Computed values

Within r2SCAN, the (211) face of Zr-W-Mo compound ZrWMo (Imma, #74) is found to have a surface energy of 2.92 J/m2.

Within r2SCAN, the (112) face of magnesium cadmium selenide MgCdSe2 (P-4m2, #115) is found to have a surface energy of 0.45 J/m2.

The (111) surface of Li3Pb (Fm-3m) was studied in r2SCAN, where its surface energy equals 0.59 J/m2.

The (111) surface of Sc3Zn3N (Fd-3m) was studied in r2SCAN, where its surface energy equals 1.52 J/m2.

The (103) face of lithium cadmium tin telluride Li2CdSnTe4 (I-4, #82) was studied in r2SCAN+rVV10, where its surface energy equals 0.46 J/m2.

The (010) surface of Ti2NbO5 (C2/m) was studied in r2SCAN, where its surface energy equals 1.13 J/m2.

The (10-10) face of Ca-Ni compound CaNi3 (R-3m, #166) was studied in r2SCAN, where its surface energy equals 1.52 J/m2.

Within r2SCAN, the (001) surface of HgCdTe2 (P-4m2) is found to have a surface energy of 0.13 J/m2.